Calculated properties

* GeTa2O6 in Cc, No. 9: DFT (r2SCAN) mean on site force constant (Ge) 174 N/m, mean on site force constant (Ta) 518 N/m, mean on site force constant (O) 230 N/m
* matlockite-type neodymium oxychloride, electrons: hybrid DFT (HSE06) Seebeck coefficient at 600 K (doping 1e+18 per cm³) -496 μV/K, Seebeck coefficient at 600 K (doping 1e+19 per cm³) -301 μV/K, Seebeck coefficient at 600 K (doping 1e+20 per cm³) -126 μV/K
* C6H3CsN2O6 in P-1, No. 2, electrons: r2SCAN + SOC Seebeck coefficient at 900 K (doping 1e+18 per cm³) -729 μV/K, Seebeck coefficient at 900 K (doping 1e+19 per cm³) -533 μV/K, Seebeck coefficient at 900 K (doping 1e+20 per cm³) -333 μV/K, Seebeck coefficient at 900 K (doping 1e+21 per cm³) -123 μV/K
* K3CaHP2O8 in C2/m, No. 12: DFT (r2SCAN) nearest neighbours (H–O) 1.21 Å, nearest neighbours (P–O) 1.53 Å, nearest neighbours (Ca–O) 2.31 Å, nearest neighbours (K–O) 2.67 Å
* Tl3SbS3 in R3m, holes: HSE06 + SOC Seebeck coefficient at 300 K (doping 1e+18 per cm³) 508 μV/K, Seebeck coefficient at 300 K (doping 1e+19 per cm³) 313 μV/K, Seebeck coefficient at 300 K (doping 1e+20 per cm³) 142 μV/K, Seebeck coefficient at 300 K (doping 1e+21 per cm³) 69 μV/K
* TiS2 (titanium disulfide) in R-3m, No. 166, electrons: HSE06 + SOC Seebeck coefficient at 900 K (doping 1e+18 per cm³) 86 μV/K, Seebeck coefficient at 900 K (doping 1e+19 per cm³) -305 μV/K, Seebeck coefficient at 900 K (doping 1e+20 per cm³) -349 μV/K, Seebeck coefficient at 900 K (doping 1e+21 per cm³) -170 μV/K
* CuZn2AlTe4 in I-42m, No. 121: hybrid DFT (HSE06) electronic permittivity 7.59, refractive index 2.75, birefringence 0.002, reflectance below the gap 0.218, electronic polarisability 36.2 Å³ per formula unit
* RbOH (rubidium hydroxide) in Cmc21, No. 36, holes: HSE06 + SOC highest power factor over relaxation time (300 K) 9.6 ×10¹⁰ W/(m K² s), highest power factor over relaxation time (600 K) 25 ×10¹⁰ W/(m K² s), highest power factor over relaxation time (900 K) 32 ×10¹⁰ W/(m K² s)
* Au3SbS3 in R3c: HSE06 + SOC undoped carriers of each sign (900 K) 1e+15 per cm³
* CsCdAuS2 in Cmme: r2SCAN+rVV10 calculated band gap 2.53 eV; vs lab value: CsCdAuS2 (phase not stated): band gap 3.0 eV
* BaLa2Ta2N6 in I4/mmm: DFT (r2SCAN) vibrational free energy (50 K) 56 meV/atom, vibrational free energy (100 K) 53 meV/atom, vibrational free energy (200 K) 39 meV/atom, vibrational free energy (298 K) 17 meV/atom, vibrational free energy (600 K) -89 meV/atom, vibrational free energy (1000 K) -286 meV/atom
* BaAl2SiS6 in P1, No. 1, 600 K: DFT (r2SCAN) median free path (heat carriers) 4.3 nm, median speed (heat carriers) 2.0 km/s, median lifetime (heat carriers) 2.1 ps
* Sr2MgP2 in Ibam, No. 72: hybrid DFT (HSE06) electronic permittivity 6.76, refractive index 2.60, birefringence 0.103, reflectance below the gap 0.197, electronic polarisability 20.7 Å³ per formula unit
* Sr4CoMn2O9 in P1: r2SCAN+U isochoric specific heat at 298 K 0.483 J/(g K)
* LaOBr in P4/nmm, electrons: HSE06 + SOC highest power factor over relaxation time (300 K) 3.5 ×10¹⁰ W/(m K² s), highest power factor over relaxation time (600 K) 9.6 ×10¹⁰ W/(m K² s), highest power factor over relaxation time (900 K) 17 ×10¹⁰ W/(m K² s)
* Co2(TeO3)Cl2 in P21/m, No. 11: r2SCAN+U+rVV10 and HSE06 electronic permittivity 3.99, ionic permittivity 5.81, refractive index 2.00, birefringence 0.182, reflectance below the gap 0.111, electronic polarisability 15.7 Å³ per formula unit
* Cs2MnSe2 in Ibam, No. 72, 300 K: r2SCAN+rVV10 frequency below which heat is carried in 100 nm grains (50%) 30 cm-1, frequency below which heat is carried in 100 nm grains (90%) 97 cm-1
* Rb3KS2 in P-4m2, at 300 K: r2SCAN+rVV10 frequency below which heat is carried in 100 nm grains (50%) 40 cm-1, frequency below which heat is carried in 100 nm grains (90%) 72 cm-1
* La4Ge3 in I-43d, No. 220: HSE06 + SOC undoped carriers of each sign (300 K) 1.5e+19 per cm³, undoped carriers of each sign (600 K) 3.8e+19 per cm³, undoped carriers of each sign (900 K) 8.9e+19 per cm³
* FeSbTe in P21/c: DFT (r2SCAN) mean on site force constant (Fe) 169 N/m, mean on site force constant (Sb) 137 N/m, mean on site force constant (Te) 147 N/m
* LaY3Se6 in P21/m, at 300 K: r2SCAN+rVV10 cubic forces at classical thermal displacements percent of harmonic 18, four phonon percent of heat carrying phonons scattering 5, tunnelling percent of conductivity 9
* SrBiCuOSe2 in P21/m, No. 11: DFT (r2SCAN) (remark: without LO-TO splitting) top optical phonon 569 cm-1
* PSe in C2/m, No. 12, 600 K: r2SCAN+rVV10 median speed (heat carriers along the best direction) 2.4 km/s, median lifetime (heat carriers along the best direction) 3.1 ps
* OsPS in P21/c: DFT (r2SCAN) static permittivity 20.9